Calculated properties

Within PBEsol on HSE06 geometries, Mg substituting for B in BN (F-43m, No. 216) (charge 0, spin 1/2, about C3v symmetry, nucleus: B with 4 N at 1.55 to 1.57 Å, 2.74 Å from the atom with the most spin, mean of 3 alike) is found to have an isotropic hyperfine parameter a for ¹¹B of -2.70 MHz, a dipolar hyperfine coupling T of ¹¹B (A∥ = a<sub>iso</sub> + 2T) of 0.39 MHz, a ¹¹B quadrupolar coupling constant C<sub>Q</sub> of -0.09 MHz and a spin density integrated over the atom's Voronoi cell of -0.001 electrons.
Within RPBE on rescaled r²SCAN geometries, a free-standing 1.75 nm thick (100) film of CoSi (P213) (32 atomic layers, both faces Co/Si-terminated and cut 0.87 Å above the next Co/Si layer, with 5.2 F atoms/nm² adsorbed in an ordered layer on the top face) (remark: functionals differ widely on its moments) is found to have a density of states at the Fermi energy per conductor atom of 0.445 states/(eV atom).
Within HSE, interstitial Ar in ScAl7N8 (Cm) (an ordered alloy) (remark: the guest may have taken a host atom's site) is found to have a nearest-neighbor Ar-Al distance (charge state +3) of 2.41 Å and a nearest-neighbor Ar-Al distance (charge state +2) of 2.41 Å.
the reaction in water in which peracetic acid oxidizes the Si–Si bond of Si(OH)<sub>3</sub>–SiH<sub>2</sub>F (a molecular model of silicon) (multistep oxidation in 1 M etchant with 3 extra explicit solvent waters) was studied in LC-ωPBE-D3(BJ)/SMD//B3LYP-D4 (remark: this method missed its lab check; in ωB97M-V/SMD it lies below a neighboring minimum, so is no barrier from that side), where its Gibbs free energy of the first transition state (Si-O bond formation and H transfer) relative to the separated reactants at 25 °C equals 26.4 kJ/mol.
Within r²SCAN, vanadium substituting for Si in 3C-SiC (F-43m, No. 216) (net magnetization 1 μB (q = 0), 2 μB (q = -1)) (remark: one charge would lose its carrier to a band; such values missed their lab check) is found to have a FWHM at 0 K of the luminescence from hole capture by a centre of charge -1 of 0.39 eV.
Within r²SCAN+rVV10, a (001)-oriented ferroelectric PbZr<sub>0.5</sub>Ti<sub>0.5</sub>O<sub>3</sub> film (P4mm) sandwiched between short-circuited rhodium-terminated RhAl(001) electrodes (16 cation planes thick, ending in (Zr,Ti)O2 below and PbO above, ordered alloy, CsCl-type RhAl strained to fit the film, abrupt single-domain model, polarized away from the top interface, at the interface that the polarization points away from) (remark: not checked against measurements; the electrode is strained by up to 5.2%) is found to have an interplanar distance from the film's interfacial cation layer to the nearest electrode plane of 2.54 Å, a buckling of the first electrode layer of 0.16 Å, a Bader charge summed over the near half of the electrode, per interface area of 1.21 e/nm², a Bader atomic charge averaged over the film's outermost O atoms of -1.14 e and a Δz<sub>max</sub> of the film's O beyond its outermost cations of 0.52 Å.
The band of the Si-O stretch of OH bonded to Si (mixed with the motion of the slab's own bonds; bend of OH bonded to Si; the higher in wavenumber of 2 such; 2 modes per cell) at the reacting site after the step O-SiH2I* + H2O → O-SiH2(OH)* + HI (earlier: SiH2I2 binds at O-H and loses I as HI) on α-cristobalite SiO<sub>2</sub>(101) surface with 4.9 single silanol groups per nm² (cell area 1.6 nm²) was studied in rev-vdW-DF2 (remark: not checked against measurements; the product may have lower forms), where its IR intensity per cell from the dynamic dipole normal to the surface equals 120 km/mol.
a supported In_2 cluster on NH<sub>2</sub>- and NH-covered β-Si<sub>3</sub>N<sub>4</sub>(10-10) (4.5 and 4.5 per nm², respectively) (most stable configuration found, no reaction with the surface) was studied in GGA-PBEsol (remark: the same calculation in r2SCAN+rVV10 missed its lab check), where its energy gain per atom on clustering of isolated adatoms (positive if clustering is favorable) equals 0.42 eV, its adatom detachment energy (one atom, final state an isolated adatom) equals 0.84 eV and its average energy per atom needed to remove all atoms of the cluster from the surface to vacuum as free atoms equals 1.19 eV.